r2SCAN+SOC predicts that the Zn<sub>V</sub> defect in L10 IrV (1 out of 16) (remark: doubtful: it includes the strain energy of another functional's geometry) has a substitution energy E<sub>sub</sub> of 0.72 eV.
r²SCAN predicts that the Mo<sub>Zr</sub> defect (13-fold site) in Zr<sub>3</sub>Co<sub>2</sub>Si<sub>4</sub> [C2/m] (1 out of 9) has a substitution energy E<sub>sub</sub> of 1.61 eV.
r2SCAN+rVV10 gives the Mn<sub>Ti</sub> defect in L12 Pd<sub>3</sub>Ti (1 out of 8) a substitution energy E<sub>sub</sub> of 0.43 eV.
HSE gives the Al<sub>Hg</sub> defect (next to 4 Te) in Zn<sub>5</sub>Hg<sub>2</sub>Se<sub>2</sub>Te<sub>5</sub> [P1] (1 out of 4) (remark: doubtful: it includes the strain energy of another functional's geometry) a substitution energy E<sub>sub</sub> of 0.41 eV.
r2SCAN+SOC gives the Lu<sub>Sc</sub> defect in AuScBa [P4/nmm] (1 out of 8) a substitution energy E<sub>sub</sub> of -0.02 eV.
r²SCAN predicts that the Mg<sub>Sn</sub> defect in ordered Ru<sub>2</sub>ZnSn<sub>0.5</sub>Ge<sub>0.5</sub> [P4/mmm] (1 out of 4) has a substitution energy E<sub>sub</sub> of 0.59 eV.
MACE-MPA-0+D3(BJ) (machine-learned potential) gives the Bi<sub>Si</sub> defect in InSiTe<sub>3</sub> [P-31m] (1 out of 6) a substitution energy E<sub>sub</sub> of 0.93 eV.
rVV10 predicts that V substituting for As (3-fold site) in As2Se3 [C2/m] (1 in 12) has a substitution energy E<sub>sub</sub> of -0.52 eV.
vdW-DF3-opt2 gives the Ga<sub>In</sub> defect (site 2 of 6) in In<sub>6</sub>Se<sub>5</sub>S [P3m1] (1 out of 18) (remark: doubtful: it includes the strain energy of another functional's geometry) a substitution energy E<sub>sub</sub> of -0.07 eV.
GGA-PBEsol gives Si substituting for Al (8-fold site) in HfNi4Al3 [R-3m] (1 in 12) a substitution energy E<sub>sub</sub> of 0.27 eV.
rev-vdW-DF2 predicts that the Y<sub>Ca</sub> defect (site 1 of 2) in ordered CaIn<sub>0.5</sub>Ga<sub>0.5</sub>N [P4mm] (1 out of 8) (remark: doubtful: it includes the strain energy of another functional's geometry) has a substitution energy E<sub>sub</sub> of -1.60 eV.
optPBE-vdW gives As substituting for Se (site 2 of 3) in Cd2Zn4S3Se3 [Pmm2] (1 in 6) a substitution energy E<sub>sub</sub> of 1.89 eV.
r²SCAN predicts that the Sn<sub>As</sub> defect in RuTaBaAs<sub>2</sub> [I-4m2] (1 out of 10) has a substitution energy E<sub>sub</sub> of 1.60 eV.
GGA-PBEsol predicts that Ni substituting for Co in LaIrCoSi2 [I-4m2] (1 in 5) has a substitution energy E<sub>sub</sub> of 0.13 eV.
r²SCAN predicts that the Co<sub>Ge</sub> defect in hexagonal-diamond Ge [P6<sub>3</sub>/mmc] (1 out of 48) (remark: doubtful) has a substitution energy E<sub>sub</sub> of 1.67 eV.
r²SCAN predicts that Al substituting for Pb in TiPdPb [F-43m] (1 in 8) has a substitution energy E<sub>sub</sub> of -0.35 eV.
SCAN+rVV10 predicts that Ni substituting for Ga in wurtzite GaP [P63mc] (1 in 18) (remark: doubtful: it includes the strain energy of another functional's geometry) has a substitution energy E<sub>sub</sub> of 1.60 eV.
MS-B86bl gives Ir substituting for Rh in CrRh2Se4 [P-1] (1 in 8) (remark: doubtful: it includes the strain energy of another functional's geometry) a substitution energy E<sub>sub</sub> of 0.80 eV.
MACE-MPA-0 (machine-learned potential) predicts that the Mo<sub>Al</sub> defect in γ′-AlPt<sub>3</sub> (1 out of 8) has a substitution energy E<sub>sub</sub> of 1.39 eV.
r²SCAN gives the Cd<sub>Ga</sub> defect (site 6 of 8) in ordered GaP<sub>0.75</sub>As<sub>0.25</sub> [R3m] (1 out of 24) a substitution energy E<sub>sub</sub> of 1.56 eV.
GGA-PBEsol gives Pb substituting for Ge (site 3 of 7) in Sn7Ge7Si2 [P3m1] (1 in 21) a substitution energy E<sub>sub</sub> of 0.65 eV.
PET-OMat-S (machine-learned potential) predicts that Sn substituting for Mg (next to 4 In and 8 Mg) in Mg6InAl [P4/mmm] (1 in 24) has a substitution energy E<sub>sub</sub> of -0.14 eV.
r2SCAN+SOC predicts that the F<sub>Cl</sub> defect (site 2 of 2) in PbAgNa<sub>2</sub>Cl<sub>6</sub> [R3] (1 out of 24) (remark: doubtful: it includes the strain energy of another functional's geometry) has a substitution energy E<sub>sub</sub> of -1.47 eV.
GGA-PBEsol predicts that the Ag<sub>Sn</sub> defect in alpha-PbO2-type SnO<sub>2</sub> (1 out of 8) (remark: doubtful: the cell isn't fully relaxed) has a substitution energy E<sub>sub</sub> of 6.72 eV.